Relaxed structures from a DFT study of a Si vacancy near the interface of SiO2 on Si0.75Ge0.25(001) strained to Si

They can include metastable forms and reference structures, such as a clean host or a free molecule. Learned potentials proposed many of the starting structures, and made any amorphous part.

A periodic cell (Ge40H12O138Si225, charge -1, net moment 1 μB), relaxed in HSE06:
415
Lattice="10.8886 10.8886 0 -10.8886 10.8886 0 0.5327 0.1803 30.2467" pbc="T T T"
O -8.057 8.204 0.183
O 2.831 8.207 0.18
O -2.55 2.723 0.284
O -2.551 13.61 0.28
Si 1.678 7.11 0.626
Si 1.674 17.997 0.622
Si -6.938 9.326 0.659
Si 3.951 9.328 0.656
Si -9.587 12.174 0.724
Si 1.297 12.179 0.734
Si -6.456 15.03 0.656
Si 4.426 15.024 0.653
Si -3.408 7.404 0.808
Si -1.717 9.142 0.795
Si -3.626 12.468 0.795
Si 7.264 12.462 0.784
Si -3.414 18.277 0.796
Si -1.721 20.009 0.772
Si -1.434 3.791 0.867
Si -1.437 14.68 0.866
Si 2.848 5.438 1.879
Si 2.837 16.322 1.873
Si -2.55 5.537 2.004
Si -5.289 8.222 1.974
Si 0.114 8.214 1.997
Si 5.6 8.217 1.967
Si -8.052 10.934 1.995
Si 2.831 10.93 1.994
Si -2.552 16.424 2.004
Si 0.112 19.102 1.99
Si -2.577 10.887 2.146
Si 8.312 10.863 2.116
Si -5.191 13.675 2.08
Si 5.692 13.665 2.067
Si 0.074 2.62 2.191
Si 0.061 13.508 2.2
Si 1.531 4.081 3.332
Si -6.668 6.796 3.281
Si 4.229 6.8 3.292
Si -6.662 12.31 3.341
Si 4.218 12.306 3.333
Si 1.516 14.97 3.332
Si -3.88 4.158 3.412
Si -1.169 6.817 3.405
Si -9.401 9.562 3.362
Si -4.017 9.572 3.435
Si 1.482 9.564 3.369
Si 6.873 9.563 3.423
Si -3.878 15.059 3.429
Si -1.174 17.711 3.399
Si 9.634 12.185 3.531
Si -1.27 12.227 3.575
Si -7.998 8.19 4.678
Si -2.579 8.197 4.733
Si 2.882 8.185 4.681
Si -7.991 13.665 4.736
Si 2.882 13.657 4.726
Si -2.573 19.094 4.734
Si -2.564 2.766 4.792
Ge 0.167 5.415 4.78
Ge -5.343 5.457 4.757
Ge -5.356 10.946 4.811
Ge 5.517 10.926 4.789
Ge 0.16 16.317 4.777
Ge -5.321 16.369 4.782
Ge 0.129 10.84 4.853
Si -2.557 13.725 4.858
Ge 0.143 21.724 4.852
Si 4.164 9.527 6.147
Ge 1.555 17.73 6.14
Si -1.204 4.056 6.191
Ge -3.933 6.842 6.162
Ge 1.558 6.836 6.157
Si -6.71 9.525 6.151
Si -1.268 9.493 6.204
Ge -9.349 12.293 6.164
Ge -3.942 12.339 6.208
Ge 1.511 12.306 6.166
Ge 6.937 12.301 6.178
Si -6.672 14.992 6.173
Si 4.202 14.973 6.163
Ge -3.913 17.761 6.196
Si -1.246 20.373 6.204
Si -1.222 15.072 6.275
Si -2.572 5.419 7.527
Si -5.337 8.204 7.537
Si 0.119 8.158 7.54
Si 5.554 8.23 7.546
Si -8.004 10.903 7.548
Si 2.839 10.882 7.536
Si 8.307 10.885 7.545
Si 2.881 16.337 7.549
Si 0.153 19.055 7.549
Si 0.138 2.716 7.579
Si 2.903 5.457 7.574
Si -2.585 10.902 7.56
Si 0.119 13.649 7.571
Si 5.552 13.644 7.553
Si -5.298 13.715 7.585
Si -2.51 16.518 7.696
Si 1.535 4.065 8.896
Si -1.233 6.788 8.881
Si 4.24 6.856 8.933
Si -3.962 9.542 8.897
Si 1.482 9.515 8.89
Si 6.928 9.563 8.894
Si 9.658 12.22 8.923
Si -6.668 12.312 8.871
Si -1.252 12.285 8.926
Si 4.173 12.276 8.864
Si 1.507 14.98 8.898
Si 6.965 14.952 8.899
Si -3.888 15.06 8.93
Si 4.21 17.724 8.912
Si 1.506 20.427 8.872
Si -1.22 18.012 9.135
Si -2.591 8.158 10.217
Ge 0.119 5.393 10.266
Si 2.848 8.201 10.284
Ge -5.355 10.922 10.27
Ge 0.107 10.868 10.286
Ge 5.513 10.905 10.265
Si -7.997 13.623 10.279
Si 2.868 13.63 10.267
Si 8.297 13.59 10.285
Si -2.583 13.665 10.308
Ge 0.106 16.344 10.26
Ge 5.582 16.316 10.275
Ge -5.172 16.482 10.344
Si 2.841 19.08 10.274
Ge -0.049 21.537 10.301
Si -1.656 19.736 11.266
Si -1.291 9.475 11.632
Ge -9.419 12.166 11.6
Si -1.237 4.032 11.676
Ge -3.911 6.819 11.683
Ge 1.51 6.783 11.675
Ge 7.215 7.1 11.706
Si -6.726 9.561 11.659
Si 4.164 9.556 11.688
Ge 6.91 12.239 11.709
Ge -3.995 12.318 11.707
Ge 1.528 12.257 11.678
Si 4.235 14.928 11.671
Si -6.615 15.012 11.664
Si -1.236 14.994 11.705
Ge 1.539 17.643 11.694
Si 8.229 10.563 12.787
Si -0.067 18.919 12.901
Si 0.128 2.642 12.99
Si 0.038 8.102 13
Si -5.341 8.226 12.975
Si 5.537 8.202 13.004
Si -2.66 10.82 12.977
Si 0.138 13.616 13.028
Si -2.555 5.403 13.065
Si 2.904 5.399 13.055
Si -8.071 10.873 13.091
Si 2.85 10.892 13.128
Si 5.534 13.631 13.138
Si -2.592 16.329 13.101
Si 2.942 16.28 13.067
Si -5.376 13.675 13.155
Si 9.581 12.011 14.074
Si -1.278 12.178 14.235
Si 1.341 20.276 14.205
Si 1.413 9.422 14.312
Si 1.531 3.996 14.351
Si 4.237 6.858 14.361
Si -4.016 9.516 14.4
Si 6.854 9.509 14.402
Si 1.556 14.922 14.394
Si 4.273 17.754 14.351
Si -1.26 6.782 14.466
Si -6.747 12.285 14.516
Si -3.93 15.007 14.494
Si 6.973 14.984 14.453
Si -1.253 17.646 14.498
Si 4.169 12.294 14.551
Si 10.862 10.701 15.525
Si 8.366 13.415 15.533
Si 0 10.749 15.575
Si 2.752 19.019 15.622
Si 2.787 8.13 15.696
Si -2.529 13.519 15.681
Ge 0.185 5.367 15.754
Ge -5.105 5.717 15.819
Ge 5.745 5.724 15.835
Si -2.64 8.197 15.78
Si 8.233 8.185 15.778
Ge 0.199 16.268 15.799
Si 2.988 2.94 15.91
Ge -5.336 10.9 15.864
Ge 5.564 10.894 15.888
Si 3.01 13.846 15.938
O 1.015 0.841 16.262
O 1.062 11.749 16.318
Si -0.866 3.547 16.838
Si -6.975 9.585 17.026
Si 9.382 9.726 17.044
Si -0.826 14.483 16.959
Si 4.178 4.569 17.057
Si 1.785 6.531 17.088
Si 3.945 9.589 17.085
Si -1.495 9.739 17.06
Si -3.613 12.03 17.119
Si 7.295 12.033 17.087
Si 4.203 15.485 17.059
Si 1.802 17.445 17.084
Si 0.761 1.977 17.388
O 2.269 2.585 17.397
Si 0.8 12.887 17.439
O 2.304 13.506 17.438
Ge -3.97 7.172 17.49
Ge 6.912 7.166 17.494
O 2.99 5.561 17.626
O -2.549 10.88 17.618
O 8.361 10.894 17.607
O 3.034 16.503 17.617
H -7.894 10.514 17.735
H 3.014 10.516 17.784
H -1.424 3.912 18.153
O -5.899 14.833 18.325
H -1.259 14.861 18.316
O 5.013 14.874 18.334
O 1.074 7.182 18.4
O -0.91 8.949 18.376
O -4.099 12.891 18.42
O 6.837 12.943 18.363
O 1.088 18.093 18.397
O -0.91 19.838 18.364
Si -5.598 8.556 18.573
Si 5.323 8.557 18.614
O 0.272 1.242 18.744
O 0.312 12.128 18.781
Si -0.271 7.666 19.136
Si -4.588 14.283 19.079
Si 6.32 14.296 19.073
O -3.366 15.356 19.127
Si -0.271 18.556 19.124
O -3.358 4.487 19.17
O -1.31 6.413 19.185
O -1.313 17.302 19.174
Si -2.891 6.037 19.381
O -5.024 9.863 19.411
Si -2.893 16.905 19.363
O 5.914 9.851 19.46
O -6.162 7.539 19.743
O 4.747 7.536 19.774
Si 0.017 1.258 20.331
Si 0.03 12.142 20.362
O 0.153 8.155 20.619
O -5.055 13.997 20.585
O 5.842 13.952 20.562
O 0.143 19.04 20.611
O -1.558 12.082 20.728
O 9.325 12.097 20.73
O 0.672 2.614 20.885
Si -5.271 10.413 20.917
O -10.204 10.79 20.93
O 0.665 13.502 20.925
O -3.135 6.348 20.972
Si 5.63 10.409 20.955
O 0.697 10.789 20.966
O -6.251 11.687 21.012
O 4.624 11.667 21.026
O -3.141 17.194 20.959
O -7.635 13.871 21.245
O 3.257 13.871 21.23
Si -6.335 7.68 21.349
Si 4.57 7.673 21.379
Si 4.709 13.228 21.443
O -3.853 10.875 21.511
Si -6.178 13.241 21.453
O 1.589 4.974 21.645
Si 0.039 9.444 21.584
O 7.03 10.912 21.559
Si 0.03 20.338 21.563
O 3.049 7.269 21.741
O 1.589 15.861 21.661
O 3.037 18.16 21.719
Si 1.776 3.353 21.789
O -5.969 9.209 21.754
O 4.94 9.2 21.793
O -1.54 9.716 21.839
O 9.34 9.721 21.817
Si -2.308 11.137 21.82
Si 8.586 11.15 21.829
Si 1.789 14.242 21.804
O -5.363 6.699 22.178
O 5.54 6.687 22.204
Si -3.872 6.132 22.401
Si -3.855 17.003 22.402
Si 2.327 6.082 22.563
Si 2.327 16.981 22.563
O -3.917 4.573 22.854
O -3.901 15.451 22.876
O 0.774 9.161 22.984
O -5.673 13.425 22.981
O 5.211 13.429 22.969
O 0.765 20.066 22.966
O 1.511 2.824 23.289
O -2.192 11.832 23.265
O 8.738 11.823 23.282
O 1.555 13.709 23.307
O 3.464 5.26 23.364
O 3.47 16.168 23.365
O -3.188 6.968 23.611
O -3.143 17.853 23.586
O 1.328 6.705 23.66
O 1.335 17.616 23.659
Si -4.689 14.394 23.826
Si 6.199 14.398 23.809
H 1.95 3.239 24.035
H 1.989 14.136 24.049
Si 0.654 8.079 24.17
Si 0.665 18.995 24.163
O -0.879 7.772 24.482
O -0.86 18.683 24.508
O 7.212 13.459 24.641
Si -2.801 12.105 24.724
Si 8.093 12.107 24.724
O -3.687 13.455 24.67
Si 3.92 5.126 24.895
Si -2.309 7.238 24.941
O -5.561 15.239 24.895
O 5.331 15.237 24.887
Si 3.926 16.019 24.894
Si -2.294 18.133 24.934
O -3.697 10.82 25.179
O 7.184 10.829 25.174
O 1.355 8.645 25.491
O 1.385 19.58 25.466
O 2.743 4.228 25.563
O 4.068 6.579 25.567
O 2.747 15.122 25.561
O 4.08 17.467 25.573
O -1.553 12.361 25.718
O 9.323 12.364 25.739
O -2.145 5.844 25.761
O -2.136 16.738 25.755
O -2.938 8.384 25.907
O 7.941 8.386 25.888
O -5.448 8.849 25.985
O 5.433 8.849 25.975
H -8.033 10.635 26.124
H 2.817 10.615 26.098
Si -4.004 9.576 26.178
Si 6.877 9.578 26.165
O 0.765 2.707 26.413
O 0.77 13.595 26.405
Si -6.344 7.674 26.67
Si 4.539 7.673 26.663
Si 2.128 9.448 26.659
Si -8.74 9.466 26.659
Si -0.733 2.256 26.875
Si 2.04 3.587 26.868
Si -0.73 13.143 26.86
Si 2.041 14.477 26.863
O -1.526 3.634 27.22
Si -1.905 5.215 27.234
O -1.524 14.521 27.205
Si -1.904 16.102 27.225
O -7.657 8.404 27.274
O 3.229 8.404 27.273
O -7.756 13.538 27.592
O 3.134 13.54 27.587
O -3.961 10.209 27.675
O 6.92 10.203 27.666
O -5.578 15.059 27.67
O 5.317 15.061 27.668
O 1.631 4.797 27.843
O 5.393 6.849 27.776
O -5.495 6.852 27.787
O 1.066 9.958 27.77
O 1.627 15.684 27.838
O 1.081 20.86 27.767
O -0.69 6.047 27.938
O -0.694 16.931 27.94
O -5.513 12.361 28.016
O 5.376 12.36 28.003
O -3.277 16.283 28.049
O -3.274 5.402 28.063
O -0.555 12.081 28.077
O 10.339 12.083 28.091
Si -6.309 13.739 28.277
Si 4.582 13.74 28.269
Si -4.855 16.358 28.341
Si 6.035 16.359 28.348
Si 6.162 11.145 28.745
Si 0.588 5.552 28.813
Si 0.137 10.793 28.798
Si 11.028 10.788 28.799
Si -4.726 11.144 28.755
Si 0.586 16.438 28.811
O 9.937 9.769 29.438
O 1.399 6.743 29.542
O -0.955 9.79 29.46
O 1.397 17.631 29.535
H -3.147 7.346 29.619
O -5.771 10.214 29.567
O 5.118 10.222 29.568
H -3.157 18.213 29.609
O -3.66 11.843 29.737
O 7.234 11.849 29.718
O 4.423 14.052 29.848
O 0.021 4.487 29.872
O -6.467 14.057 29.857
O 0.023 15.374 29.875
O -5.097 16.276 29.946
H 2.393 2.417 30.011
H 2.396 13.334 30.048
O 5.788 16.274 29.951
O -9.905 11.272 30.082
O 0.999 11.29 30.061

A periodic cell (Ge40H12O138Si225, charge -2), relaxed in HSE06:
415
Lattice="10.8886 10.8886 0 -10.8886 10.8886 0 0.5327 0.1803 30.2467" pbc="T T T"
O -8.054 8.207 0.187
O 2.841 8.207 0.183
O -2.543 2.72 0.29
O -2.548 13.615 0.286
Si 1.689 7.111 0.638
Si 1.678 17.999 0.631
Si -6.934 9.328 0.667
Si 3.961 9.327 0.668
Si -9.579 12.178 0.734
Si 1.306 12.179 0.744
Si -6.445 15.037 0.666
Si 4.434 15.024 0.664
Si -3.393 7.406 0.816
Si -1.699 9.145 0.807
Si -3.621 12.474 0.807
Si 7.271 12.461 0.794
Si -3.407 18.28 0.809
Si -1.714 20.013 0.785
Si -1.427 3.789 0.875
Si -1.434 14.683 0.877
Si 2.862 5.444 1.894
Si 2.842 16.322 1.878
Si -2.54 5.537 2.011
Si -5.281 8.222 1.977
Si 0.136 8.22 2.016
Si 5.61 8.221 1.983
Si -8.048 10.935 2.005
Si 2.839 10.928 2.007
Si -2.545 16.428 2.019
Si 0.117 19.104 2.003
Si -2.57 10.887 2.149
Si 8.316 10.864 2.13
Si -5.182 13.684 2.094
Si 5.699 13.662 2.078
Si 0.079 2.618 2.203
Si 0.067 13.508 2.204
Si 1.538 4.084 3.338
Si -6.664 6.798 3.285
Si 4.244 6.804 3.316
Si -6.658 12.315 3.347
Si 4.227 12.301 3.348
Si 1.521 14.969 3.339
Si -3.871 4.158 3.42
Si -1.159 6.822 3.408
Si -9.399 9.566 3.376
Si -4.011 9.573 3.437
Si 1.517 9.558 3.402
Si 6.883 9.564 3.444
Si -3.869 15.068 3.45
Si -1.169 17.715 3.416
Si 9.639 12.186 3.546
Si -1.261 12.221 3.578
Si -7.999 8.186 4.685
Si -2.574 8.198 4.736
Si 2.936 8.197 4.736
Si -7.985 13.67 4.744
Si 2.888 13.655 4.732
Si -2.559 2.769 4.805
Ge 0.181 5.429 4.782
Ge -5.339 5.458 4.759
Ge -5.353 10.943 4.811
Ge 5.529 10.929 4.812
Ge 0.165 16.313 4.786
Ge -5.304 16.385 4.813
Si -2.562 19.099 4.759
Ge 0.139 10.836 4.859
Si -2.549 13.715 4.861
Ge 0.142 21.723 4.872
Si -1.195 4.074 6.187
Ge -3.933 6.846 6.165
Ge 1.575 6.842 6.168
Si -6.711 9.527 6.151
Si -1.261 9.491 6.209
Si 4.25 9.514 6.231
Ge -9.346 12.302 6.171
Ge -3.94 12.333 6.211
Ge 1.528 12.292 6.171
Ge 6.951 12.304 6.196
Si -6.664 14.997 6.182
Si 4.204 14.978 6.166
Ge 1.547 17.737 6.154
Ge -3.895 17.776 6.239
Si -1.253 20.387 6.238
Si -1.212 15.05 6.277
Si -2.571 5.425 7.53
Si -5.344 8.204 7.54
Si 0.128 8.16 7.547
Si -8.011 10.895 7.548
Si 2.861 10.879 7.547
Si 0.15 2.75 7.575
Si 2.929 5.478 7.586
Si -2.583 10.896 7.564
Si 8.298 10.903 7.585
Si 0.133 13.632 7.574
Si -5.3 13.703 7.589
Si 5.552 13.651 7.554
Si 2.878 16.336 7.551
Si 0.14 19.047 7.572
Si 5.696 8.28 7.689
Si -2.495 16.484 7.697
Si 1.552 4.084 8.898
Si -1.23 6.791 8.883
Si 4.275 6.875 8.945
Si -3.966 9.54 8.899
Si 1.495 9.514 8.895
Si -6.676 12.303 8.87
Si -1.249 12.277 8.928
Si 4.185 12.278 8.874
Si 9.676 12.258 8.908
Si -3.891 15.042 8.932
Si 1.519 14.961 8.901
Si 6.962 14.96 8.902
Si 4.196 17.731 8.916
Si 1.484 20.443 8.879
Si 7.16 9.548 9.145
Si -1.211 17.943 9.149
Si -2.594 8.157 10.218
Ge 5.537 10.921 10.249
Ge 0.122 5.397 10.27
Si 2.863 8.205 10.292
Ge -5.366 10.915 10.272
Ge 0.111 10.862 10.289
Si -8.015 13.605 10.279
Si 2.876 13.623 10.268
Si 8.292 13.597 10.285
Si -2.583 13.652 10.311
Ge 0.129 16.312 10.262
Ge 5.572 16.323 10.274
Ge -5.199 16.439 10.35
Si 2.815 19.083 10.272
Ge -0.115 21.525 10.292
Si 8.906 8.793 10.963
Si -1.291 9.471 11.633
Ge -9.453 12.145 11.574
Si -1.243 4.037 11.673
Ge -3.92 6.822 11.683
Ge 1.513 6.786 11.675
Si -6.747 9.557 11.657
Si 4.183 9.573 11.68
Ge -4.001 12.308 11.706
Ge 1.531 12.254 11.68
Ge 6.883 12.274 11.725
Si 4.213 14.949 11.674
Si -6.636 14.982 11.665
Si -1.233 14.98 11.705
Ge 1.494 17.675 11.709
Ge -3.714 17.915 11.707
Si 8.193 10.542 12.716
Si -0.203 18.979 12.773
Si 0.111 2.627 12.978
Si 0.038 8.101 13.002
Si -5.355 8.227 12.972
Si 5.531 8.193 12.996
Si -2.666 10.813 12.977
Si 0.136 13.607 13.031
Si -2.562 5.406 13.062
Si 2.894 5.387 13.053
Si -8.111 10.858 13.082
Si 2.854 10.888 13.127
Si 5.51 13.66 13.143
Si -2.593 16.309 13.106
Si 2.914 16.302 13.059
Si -5.39 13.655 13.156
Si 9.55 11.979 14.03
Si 1.273 20.24 14.144
Si -1.283 12.17 14.235
Si 1.514 3.982 14.341
Si 1.412 9.423 14.313
Si 4.255 17.758 14.348
Si 4.227 6.852 14.352
Si -4.028 9.513 14.398
Si 6.845 9.517 14.379
Si 1.547 14.929 14.392
Si -1.266 6.78 14.464
Si -6.771 12.265 14.506
Si -3.94 14.99 14.489
Si 6.962 14.992 14.452
Si -1.251 17.671 14.456
Si 4.159 12.301 14.552
Si 10.84 10.686 15.493
Si 8.351 13.396 15.499
Si -0.006 10.745 15.577
Si 2.713 19.026 15.591
Ge 0.173 5.355 15.748
Si 2.778 8.12 15.695
Si -2.539 13.509 15.679
Ge -5.116 5.723 15.816
Ge 5.735 5.715 15.826
Si -2.647 8.196 15.776
Si 8.221 8.184 15.752
Ge 0.178 16.282 15.781
Si 2.975 2.929 15.898
Ge -5.353 10.894 15.862
Ge 5.549 10.886 15.878
Si 3 13.853 15.937
O 0.993 0.823 16.241
O 1.051 11.75 16.324
Si -0.887 3.528 16.814
Si -0.838 14.492 16.945
Si 4.165 4.559 17.045
Si -7.002 9.575 17.009
Si 9.364 9.723 17.023
Si 1.773 6.519 17.081
Si 3.932 9.584 17.082
Si -1.504 9.736 17.057
Si -3.624 12.024 17.117
Si 7.282 12.03 17.067
Si 4.192 15.492 17.055
Si 1.788 17.447 17.066
Si 0.742 1.96 17.364
O 2.25 2.567 17.382
Si 0.787 12.898 17.433
O 2.291 13.513 17.438
Ge -3.982 7.177 17.487
Ge 6.903 7.166 17.475
O 2.978 5.549 17.622
O -2.561 10.872 17.621
O 8.348 10.895 17.597
O 3.023 16.513 17.61
H -7.906 10.511 17.733
H 2.997 10.5 17.789
H -1.45 3.887 18.13
O 6.827 12.951 18.34
O -5.912 14.822 18.316
H -1.274 14.865 18.303
O 4.998 14.884 18.339
O 1.066 7.173 18.396
O -0.918 8.945 18.375
O -4.106 12.886 18.421
O 1.076 18.097 18.383
O -0.928 19.839 18.352
Si -5.619 8.555 18.561
Si 5.318 8.552 18.605
O 0.26 1.238 18.733
O 0.299 12.143 18.78
Si -0.278 7.659 19.129
Si -4.599 14.281 19.07
Si 6.31 14.297 19.061
O -3.38 15.357 19.124
Si -0.284 18.558 19.106
O -3.369 4.49 19.172
O -1.319 6.408 19.182
O -1.324 17.302 19.167
Si -2.905 16.908 19.349
Si -2.902 6.04 19.375
O -5.051 9.866 19.402
O 5.909 9.845 19.46
O -6.172 7.539 19.741
O 4.746 7.532 19.773
Si 0.011 1.255 20.318
Si 0.022 12.144 20.359
O 0.145 8.149 20.614
O 5.841 13.939 20.552
O -5.066 13.999 20.579
O 0.133 19.041 20.596
O -1.565 12.084 20.731
O 9.32 12.096 20.727
O 0.668 2.609 20.878
Si -5.282 10.411 20.909
O -10.21 10.789 20.921
O 0.66 13.496 20.938
O -3.137 6.352 20.972
Si 5.626 10.403 20.953
O 0.687 10.786 20.956
O -6.259 11.687 21.017
O 4.618 11.659 21.032
O -3.148 17.194 20.951
O 3.255 13.868 21.226
Si -6.339 7.678 21.345
O -7.641 13.87 21.257
Si 4.57 7.668 21.376
Si 4.708 13.223 21.437
O -3.86 10.87 21.498
Si -6.182 13.242 21.452
Si 0.025 20.335 21.55
O 1.582 4.972 21.644
Si 0.032 9.441 21.573
O 7.026 10.908 21.56
O 3.048 7.266 21.74
O 1.587 15.854 21.671
O 3.034 18.155 21.723
Si 1.765 3.351 21.787
O -5.975 9.207 21.753
O 4.939 9.194 21.795
O -1.547 9.712 21.832
O 9.336 9.719 21.815
Si -2.317 11.133 21.814
Si 8.583 11.148 21.824
Si 1.79 14.236 21.808
O -5.366 6.701 22.178
O 5.536 6.682 22.207
Si -3.874 6.135 22.399
Si -3.856 17.003 22.395
Si 2.321 6.08 22.559
Si 2.326 16.977 22.567
O -3.919 4.575 22.852
O -3.897 15.45 22.873
O 0.768 9.162 22.975
O -5.67 13.424 22.98
O 5.209 13.432 22.964
O 0.764 20.06 22.952
O 1.49 2.828 23.288
O -2.205 11.821 23.264
O 8.737 11.821 23.279
O 1.567 13.7 23.312
O 3.454 5.258 23.366
O 3.47 16.166 23.371
O -3.191 6.967 23.614
O -3.142 17.851 23.582
O 1.32 6.706 23.655
O 1.334 17.615 23.663
Si -4.687 14.395 23.822
Si 6.198 14.397 23.805
H 1.935 3.24 24.032
H 1.999 14.13 24.054
Si 0.651 8.083 24.163
Si 0.665 18.998 24.156
O -0.882 7.78 24.483
O -0.861 18.69 24.505
O 7.211 13.458 24.636
Si -2.802 12.107 24.725
Si 8.096 12.108 24.721
O -3.685 13.458 24.67
Si 3.919 5.126 24.894
Si -2.31 7.242 24.943
O -5.56 15.242 24.889
O 5.333 15.233 24.888
Si 3.931 16.02 24.899
Si -2.294 18.133 24.93
O -3.699 10.827 25.193
O 7.189 10.83 25.177
O 1.357 8.65 25.481
O 1.386 19.59 25.456
O 2.747 4.227 25.569
O 4.07 6.58 25.564
O 2.752 15.127 25.572
O 4.091 17.47 25.573
O -1.546 12.367 25.71
O 9.327 12.372 25.735
O -2.138 5.851 25.767
O -2.129 16.74 25.752
O -2.94 8.388 25.909
O 7.94 8.384 25.886
O -5.449 8.855 26
O 5.434 8.852 25.977
H -8.028 10.634 26.132
H 2.822 10.615 26.095
Si -4.003 9.581 26.19
Si 6.88 9.579 26.169
O 0.77 2.709 26.419
O 0.775 13.598 26.412
Si -6.344 7.674 26.676
Si 4.541 7.674 26.662
Si 2.129 9.449 26.654
Si -8.743 9.466 26.658
Si -0.731 2.259 26.876
Si 2.044 3.591 26.875
Si -0.727 13.144 26.86
Si 2.047 14.48 26.873
O -1.523 3.638 27.219
Si -1.9 5.22 27.24
O -1.523 14.522 27.202
Si -1.899 16.104 27.224
O -7.665 8.398 27.271
O 3.228 8.403 27.269
O -7.752 13.543 27.602
O 3.14 13.54 27.593
O -3.956 10.212 27.686
O 6.924 10.203 27.669
O -5.572 15.061 27.672
O 5.322 15.061 27.672
O 1.633 4.803 27.845
O -5.496 6.851 27.793
O 5.394 6.85 27.775
O 1.066 9.961 27.762
O 1.075 20.859 27.762
O -0.685 6.05 27.947
O 1.633 15.684 27.851
O -0.686 16.932 27.936
O -5.51 12.363 28.02
O 5.381 12.358 28.009
O -3.273 16.289 28.045
O -3.272 5.406 28.063
O -0.556 12.078 28.073
O 10.336 12.082 28.088
Si -6.303 13.744 28.286
Si 4.589 13.739 28.277
Si -4.85 16.361 28.344
Si 6.038 16.359 28.355
Si 0.592 5.553 28.824
Si 0.144 10.795 28.799
Si 11.032 10.791 28.802
Si -4.724 11.149 28.766
Si 6.169 11.144 28.753
Si 0.589 16.442 28.82
O 9.945 9.776 29.45
O -0.94 9.79 29.468
O 1.398 17.636 29.541
O 1.405 6.74 29.555
H -3.128 7.351 29.625
O -5.771 10.217 29.572
O 5.127 10.22 29.576
H -3.151 18.216 29.622
O 7.243 11.85 29.722
O -3.662 11.852 29.747
O 0.025 4.481 29.874
O -6.456 14.064 29.863
O 4.433 14.053 29.854
O 0.019 15.379 29.879
O -5.089 16.28 29.948
H 2.405 2.431 30.033
O 5.796 16.272 29.957
O -9.886 11.285 30.068
O 1.016 11.299 30.05
H 2.415 13.336 30.066
